Formula, Case, Theory, Remark, C_Q(¹⁷O) [MHz]
amorphous InGaZnO4 of low density (5.24 g/cm³), "O atom (bonded to 1 In and 2 Zn at 1.86 to 2.05 Å), defect-free, quenched sample 3", r2SCAN with semicore states, such values missed their lab check; a learned potential made the glass, 4.41